Simulation summary

| formula | symmetry | system | theory | remark | result | experiment |
|---|---|---|---|---|---|---|
| tetragonal Au2BaCl2S2Sr | P4mm, tetragonal | - | HSE | - | calculated bandgap energy 1.57 eV | - |
| monoclinic ordered GeS0.25Se0.75 | Pm, monoclinic | +2% uniaxial strain along [010] | DFT-LDA | doubtful: it relaxed to a cell whose proportions differ from the given one's by over 8% | energy difference ΔE with respect to the unstrained lattice 1.660 meV/atom; uniaxial tensile stress (negative in compression) 1.234 GPa | - |
| rhombohedral Al5W | R32, rhombohedral | +2% biaxial strain in the (10-10) plane | PET-OMAD-S (machine-learned potential) | - | volume per atom 15.6 A^3/atom | - |
| tetragonal GeIr2Ni2Si | P4mm, tetragonal | - | r²SCAN | without LO-TO splitting | highest-frequency Γ mode without LO–TO splitting 437 cm^-1 | - |
| tetragonal B4CrMoNb4 | P4/m, tetragonal | - | r²SCAN | - | volume per atom 11.8 A^3/atom | - |
| tetragonal Bi2CuLiO2S2 | P-4m2, tetragonal | - | r2SCAN+D3(BJ) | - | lattice constant a 3.872 Å; c 8.432 Å; density ρ 7.676 g/cm3; mean nearest-neighbour distance 2.342 Å | - |
| tetragonal Au6MgPd | I4/mmm, tetragonal | - | GGA-PBEsol | - | density of states within about 0.2 eV of the Fermi energy 0.301 states/eV per atom; arithmetic mean of the Voigt and Reuss shear moduli 29.87 GPa; Young's modulus (Voigt–Reuss–Hill average) 84.30 GPa; elastic stiffness c11 185.4 GPa; elastic stiffness c12 146.5 GPa; elastic stiffness c13 144.3 GPa | - |
| trigonal AlCoCuIr | P3m1, trigonal | - | revTPSS | - | density of states within about 0.2 eV of the Fermi energy 0.869 states/eV per atom; average band velocity magnitude at E_F 2.547 10⁵ m/s; spin polarization P close to the Fermi level -12.11 %; largest atomic spin magnetic moment 1.230 μ_B | - |
| hexagonal GePd2 | P63/mmc, hexagonal | - | r²SCAN | - | volume per atom 15.0 A^3/atom | - |
| tetragonal MoTa8 | I4/mmm, tetragonal | - | GAM | - | density of states within about 0.2 eV of the Fermi energy 1.192 states/eV per atom | - |
| monoclinic Co3Fe5NiPd | Cm, monoclinic | - | GGA-PBEsol | - | lattice constant a 11.79 Å; unit cell dimension b 4.041 Å; c 4.965 Å; density ρ 8.995 g/cm3; mean nearest-neighbour distance 2.390 Å; ∠(a, c) of the conventional cell 104.2 degrees | - |
| rhombohedral MnO8Ti3 | R-3m, rhombohedral | - | rev-vdW-DF2 | - | energy at which optical absorption first reaches 10 per micrometre 2.427 eV; reflectivity at 589 nm 27.07 %; refractive index at 589 nm 3.167; extinction coefficient k at 589 nm 0.084; refractive index at 193 nm 2.211; extinction coefficient k at 193 nm 1.819 | - |
| orthorhombic Ca2In | Pnma, orthorhombic | +1% biaxial strain in the (001) plane | r²SCAN | - | calculated bandgap energy 0.00 eV | - |
| rhombohedral AgCa2Cl6Li | R3, rhombohedral | +2% biaxial strain in the (0001) plane | GGA-PBEsol | - | CBM effective mass 0.48 m_e | - |
| orthorhombic Cu2GeTe3 | Imm2, orthorhombic | - | GGA-PBEsol | - | density of states within about 0.2 eV of the Fermi energy 0.173 states/eV per atom; ΔE relative to Cc -3.58 meV/atom | - |
| trigonal CdLi2STe | P3m1, trigonal | +3% biaxial strain in the (0001) plane | WC | - | CBM effective mass 0.15 m_e | - |
| monoclinic ordered In0.6Al0.4N | C2/m, monoclinic | - | evGW@r2SCAN | - | calculated minimum direct energy gap 2.688 eV | In0.6Al0.4N (alloy, P63mc): optical gap = 2.3 eV (film, 298 K, apparent gap, high residual carrier concentration, optical transmittance) |
| trigonal Pt3S5Se5Sn2 | P3m1, trigonal | at 8 GPa | r2SCAN+D3(BJ) | - | calculated bandgap energy 0.00 eV | - |
| rhombohedral AgIn3Ni8 | R3m, rhombohedral | +1% biaxial strain in the (10-10) plane | r²SCAN | - | density of states within about 0.4 eV of the Fermi energy 1.052 states/eV per atom; energy difference ΔE with respect to the unstrained lattice 1.492 meV/atom; average in-plane stress (tensile positive) 1.832 GPa | - |
| rhombohedral ordered Cs1.5K1.5P | R-3m, rhombohedral | - | r²SCAN | - | volume per atom 49.3 A^3/atom | - |
| tetragonal FeIn5Ru4 | P4/mmm, tetragonal | at 2.5 GPa | MS-PBEl | - | density of states within about 0.2 eV of the Fermi energy 0.738 states/eV per atom; spin polarization P close to the Fermi level -13.72 %; largest atomic spin magnetic moment 2.444 μ_B | - |
| monoclinic ordered Ga0.5Al0.5N | Cm, monoclinic | - | GLLB-SC | - | CBM effective mass 0.26 m_e | - |
| orthorhombic GaGeSc | Cmcm, orthorhombic | on the lattice of ScSiGe | r²SCAN | - | bulk elastic modulus 100 GPa | - |
| trigonal Ni3Pt2Si4 | P3m1, trigonal | - | AM05 | - | density of states within about 0.2 eV of the Fermi energy 0.483 states/eV per atom | - |